SrPbGeO5 (#15), (1 0 0) facet
functional: r²SCAN
VBM depth below vacuum: 6.56 eV

LaP5 (P21/m), (001) surface
functional: r²SCAN
VBM depth below vacuum: 3.61 eV

LuBiO4 (#13), (1 1 -1) facet
functional: r²SCAN
VBM depth below vacuum: 6.17 eV

MgGa2S4 (#74), (0 0 1) facet
functional: r²SCAN
VBM depth below vacuum: 6.93 eV

beta-Ag2Te, (3 1 -2) facet
functional: RPBE
VBM depth below vacuum: 4.85 eV

K2ZnSnTe4 (I-42m), (110) surface
functional: r2SCAN+rVV10
VBM depth below vacuum: 3.41 eV

MgFe3Cr8O16 (P-4m2), (110) surface
functional: r²SCAN
VBM depth below vacuum: 3.53 eV

Ra5Ta4O15 (#164), (0001) facet
functional: r²SCAN
VBM depth below vacuum: 4.81 eV

Ho2Ge2O7 pyrogermanate, (0 0 1) facet
functional: r²SCAN
remark: 4f levels left out
VBM depth below vacuum: 6.04 eV

orthorhombic Sm(CO3)(OH) (#19), (0 0 1) facet
functional: r²SCAN
remark: 4f levels left out
VBM depth below vacuum: 6.19 eV

Hg3BeS4 (#121), (0 0 1) facet
functional: r2SCAN+rVV10
VBM depth below vacuum: 5.81 eV

Na4Sn3S8 (#15), (1 1 0) facet
functional: r²SCAN
VBM depth below vacuum: 5.39 eV

CoGeTe (#61), (0 0 1) facet, without spin polarization
functional: r²SCAN
VBM depth below vacuum: 5.10 eV

CuSiO3 (Pmma), (001) surface
functional: r²SCAN
VBM depth below vacuum: 6.87 eV

YTa3N6 (#11), (1 0 -3) facet
functional: r²SCAN
VBM depth below vacuum: 5.27 eV

cubic antiperovskite Ba3SbN (#221), (1 1 0) facet
functional: r²SCAN
VBM depth below vacuum: 1.48 eV

Ba7PbBi2O2 (#139), (0 0 1) facet
functional: r²SCAN
VBM depth below vacuum: 2.40 eV

NaRhSe2 (R-3m), (0001) surface
functional: r2SCAN+rVV10
VBM depth below vacuum: 2.32 eV

rhombohedral GeSb2Te4, (0001) facet
functional: r2SCAN+D4
VBM depth below vacuum: 5.03 eV

LiBiSiO4 (#33), (0 1 0) facet
functional: r²SCAN
VBM depth below vacuum: 6.65 eV

InPF6 (#166), (01-12) facet
functional: r²SCAN
VBM depth below vacuum: 7.86 eV

AgZnGaSe3 (#20), (1 1 0) facet
functional: r2SCAN+rVV10
VBM depth below vacuum: 5.55 eV

BaCO3 (R3m), (11-20) surface
functional: r²SCAN
VBM depth below vacuum: 5.42 eV

BaMg2O3 (#36), (0 1 0) facet
functional: r²SCAN
VBM depth below vacuum: 4.29 eV

Li2HgSiSe4 (#121), (1 0 1) facet
functional: r²SCAN
VBM depth below vacuum: 5.06 eV

ZrSi2O6 (#15), (1 1 1) facet
functional: r²SCAN
VBM depth below vacuum: 6.82 eV

K2Ti2O5 (#12), (0 0 1) facet
functional: r2SCAN+rVV10
VBM depth below vacuum: 5.37 eV

Cu2MoO4 (#70), (0 1 1) facet
functional: r2SCAN+U
VBM depth below vacuum: 5.92 eV

Si2BSb (#122), (1 0 0) facet
functional: r²SCAN
VBM depth below vacuum: 4.65 eV

Zn2TiO4 (P4322), (110) surface
functional: r2SCAN+rVV10
VBM depth below vacuum: 6.16 eV

TlGaTe2 (#140), (1 1 0) facet
functional: r²SCAN
VBM depth below vacuum: 4.60 eV

Ag2GaAlO4 (#10), (1 1 -1) facet
functional: r²SCAN
VBM depth below vacuum: 5.37 eV